wurtzite-stannite Cu$_2$MgSiS$_4$
functional: r2SCAN meta-GGA
energy of formation: -0.85 eV/atom

alpha-nitrate of potash (Pnma, #62)
functional: r²SCAN+rVV10
energy of formation: -1.11 eV/atom
experimental value: formation enthalpy -494.63 kJ/mol (298.15 K)

AuTaO4 (P21/c)
functional: r2SCAN meta-GGA
energy of formation: -1.77 eV/atom

MgPNS$_2$ (P2$_1$2$_1$2$_1$, #19)
functional: r²SCAN+rVV10
energy of formation: -0.89 eV/atom